Calculated properties

formula, system, functional, remark, result
cleavage of the SiH-Si backbond by OH⁻ in water at a corner of the H-capped Si10 cage model of Si(111), "3 additional explicit water molecules, 1 M etchant, associative mechanism", ωB97M-V/SMD//B3LYP-D4, "this method missed its lab check; no saddle was found, so a constrained structure stands in for it; in ωB97M-V/SMD it lies below a neighboring minimum, so is no barrier from that side", "ΔG(TS2, Si–Si cleavage) vs. separated reactants at 25 °C 23.1 kJ mol⁻¹"
HF attack on Si(OH)₃-OH in water with cleavage of the Si-O bond, "6 additional explicit water molecules, 1 M etchant, associative mechanism", LC-ωPBE-D3(BJ)/SMD//B3LYP-D4, "this method missed its lab check; in ωB97M-V/SMD it lies below a neighboring minimum, so is no barrier from that side", "ΔG of TS2 vs. separated reactants (H transfer, 25 °C) 32.5 kJ mol⁻¹"
the aqueous cleavage of the Si-Si bond of SiH(SiH3)2-SiH3 (a cluster model of silicon) by HF2⁻, "1 further explicit water, etchant at 1 mol/L, associative path", DLPNO-CCSD(T)/CBS//B3LYP-D4 plus ωB97M-V/SMD solvation, "this method missed its lab check; no saddle was found, so a constrained structure stands in for it; with so few waters the separated reactants lie too high, so the etchant seems too reactive", "ΔG(TS2, Si–Si cleavage) vs. separated reactants at 25 °C 125.9 kJ mol⁻¹"
the aqueous cleavage of the Si-N bond of SiF3-N(SiH3)2 (a cluster model of silicon nitride) by water (helped by acetic acid), "3 further explicit waters, etchant at 1 mol/L, associative path", r²SCAN-D4/SMD//B3LYP-D4, "this method missed its lab check; in ωB97M-V/SMD it lies below a neighboring minimum, so is no barrier from that side", "ΔG of TS2 vs. separated reactants (H transfer, 25 °C) -2.5 kJ mol⁻¹"
aqueous H₂O₂/F⁻ oxidation of the Si-Ge bond in a SiH(OH)₂-GeH₃ cluster representing SiGe, "3 extra waters included explicitly, relative to the preassociated etchant at 1 M, multistep oxidation path", PBE0-D3(BJ)/SMD//B3LYP-D4, "this method missed its lab check; in ωB97M-V/SMD it lies below a neighboring minimum, so is no barrier from that side", G(TS2) − G(separated reactants) for the Si–Ge bond-breaking step at 25 °C 21.2 kJ mol⁻¹
"reaction in which OH⁻ cleaves the Ge–N bond of GeF₃-NH₂, a model fragment of an oxidised germanium nitride surface, in an aqueous medium", "3 additional explicit water molecules, 1 M etchant, associative mechanism", ωB97M-V/SMD//B3LYP-D4, "this method missed its lab check; in ωB97M-V/SMD it lies below a neighboring minimum, so is no barrier from that side", Gibbs free energy of TS2 (Ge–O bond formation) relative to the separated reactants at 25 °C -70.2 kJ mol⁻¹
nucleophilic cleavage of the Si–Cl bond in SiH(SiH₃)₂–Cl (a cluster model for Si following a halogen etch) by the F⁻ anion in aqueous media, "3 additional explicit water molecules, 1 M etchant, associative mechanism", DLPNO-CCSD(T)/CBS//B3LYP-D4 plus ωB97M-V/SMD solvation, "this method missed its lab check; no saddle was found, so a constrained structure stands in for it", G(TS2) − G(separated reactants) for the Si–Cl bond-breaking step at 25 °C -25.6 kJ mol⁻¹
cleavage of the B–O bond in the borosilicate glass model cluster B(OH)₂-OSi(OH)₃ by aqueous HF, "2 additional explicit water molecules, 1 M etchant, associative mechanism", DLPNO-CCSD(T)/CBS//B3LYP-D4 plus ωB97M-V/SMD solvation, "this method missed its lab check; in ωB97M-V/SMD it lies below a neighboring minimum, so is no barrier from that side", "ΔG of TS2 vs. separated reactants (H transfer, 25 °C) 41.1 kJ mol⁻¹"
wet-etch reaction in which aqueous OH⁻ breaks the Si-Si bond of silicon modeled as a Si(SiH₃)(OH)₂-SiH₃ cluster, "4 additional explicit water molecules, 1 M etchant, associative mechanism", ωB97M-V/SMD//B3LYP-D4, "this method missed its lab check; in ωB97M-V/SMD it lies below a neighboring minimum, so is no barrier from that side", "ΔG(TS2, Si–Si cleavage) vs. separated reactants at 25 °C 8.7 kJ mol⁻¹"
the aqueous cleavage of the Si-O bond of Si(OSiH3)F2-OSiH3 (a cluster model of SiO2) by water, "6 further explicit waters, in pure water, associative path", ωB97M-V/SMD//B3LYP-D4, "this method missed its lab check; in ωB97M-V/SMD it lies below a neighboring minimum, so is no barrier from that side", ΔG(separated reactants → TS2) at 25 °C with 2 H transfers in TS2 23.9 kJ mol⁻¹
"aqueous cleavage of the Sn-O bond of Sn(OH)₃-OIn(OH)₂(H₂O) (a cluster model of an oxide of In, Ga, Zn or Sn, such as IGZO or ITO) by HCl", "1 M pre-complexed etchant, +3 explicit H2O, new metal-ligand bond forms first", PBE0-D3(BJ)/SMD//B3LYP-D4, "this method missed its lab check; includes the metal's uptake of water; the metal may hold too few waters; forms with a further bridge, which can be much lower, were left out", G(TS2) − G(separated reactants) for the Sn–O bond-breaking step at 25 °C -80.3 kJ mol⁻¹; ΔG(separated reactants → product complex) at 25 °C -98.4 kJ mol⁻¹
B–O bond breaking by H₂F₃⁻(aq) in the B(OH)F-OSi(OH)₃ cluster model of borosilicate glass, "3 additional explicit water molecules, 1 M etchant, associative mechanism", ωB97M-V/SMD//B3LYP-D4, "this method missed its lab check; no saddle was found, so a constrained structure stands in for it", free energy of the second transition state (B–O bond breaking and 2 hydrogen transfers) with respect to the isolated reactants at 25 °C 12.4 kJ mol⁻¹
Si–As bond breaking in the As-doped Si model cluster SiH₂(OH)–AsH₂ by NH₂O⁻ in water, "3 additional explicit water molecules, 1 M etchant, associative mechanism", DLPNO-CCSD(T)/CBS//B3LYP-D4 plus ωB97M-V/SMD solvation, "this method missed its lab check; in ωB97M-V/SMD it lies below a neighboring minimum, so is no barrier from that side", G(TS2) − G(separated reactants) for the Si–As bond-breaking step at 25 °C -13.1 kJ mol⁻¹
In–O bond cleavage in InF₂(H₂O)-OIn(OH)₂(H₂O) (a cluster model of In₂O₃) by H₂O₂ in aqueous solution with the reagent's O–O bond left intact, "pathway with the entering group first bound to the metal, at 1 M etchant with 3 more explicit waters", LC-ωPBE-D3(BJ)/SMD//B3LYP-D4, "this method missed its lab check; in ωB97M-V/SMD it lies below a neighboring minimum, so is no barrier from that side; includes the metal's uptake of water; the metal may hold too few waters; forms with a further bridge, which can be much lower, were left out", "ΔG of TS2 vs. separated reactants (H transfer, 25 °C) -58.4 kJ mol⁻¹"
"H₃PO₄-mediated hydrolytic rupture of the Si-H bond in Si(OSiH₃)(SiH₃)₂-H (aq), a cluster model of the native oxide on Si", "3 additional explicit water molecules, 1 M etchant, associative mechanism", r²SCAN-D4/SMD//B3LYP-D4, "this method missed its lab check; in ωB97M-V/SMD it lies below a neighboring minimum, so is no barrier from that side", ΔG(separated reactants → TS2) at 25 °C with 2 H transfers in TS2 74.0 kJ mol⁻¹
HF₂⁻(aq) with NH₄⁺(aq) cleaving the Si-Si bond of SiF₂-Si on an edge of a ten-atom silicon cluster capped with H modelling a (100) surface, "reactants plus 3 explicit H2O, preformed etchant complex conc. 1 M, associative mechanism", r²SCAN-D4/SMD//B3LYP-D4, "this method missed its lab check; no saddle was found, so a constrained structure stands in for it", "ΔG(TS2, Si–Si cleavage) vs. separated reactants at 25 °C 50.4 kJ mol⁻¹"
the aqueous cleavage of the Si-F bond of Si(SiH3)3-F (a cluster model of silicon after a halogen's etch) by water, "4 further explicit waters, in pure water, associative path", ωB97M-V/C-PCM//B3LYP-D4, "this method missed its lab check; in ωB97M-V/SMD it lies below a neighboring minimum, so is no barrier from that side", "ΔG of TS2 vs. separated reactants (H transfer, 25 °C) 79.8 kJ mol⁻¹; Gibbs free energy of the third transition state (Si–F cleavage with 3 H transfers) relative to the separated reactants at 25 °C 86.9 kJ mol⁻¹"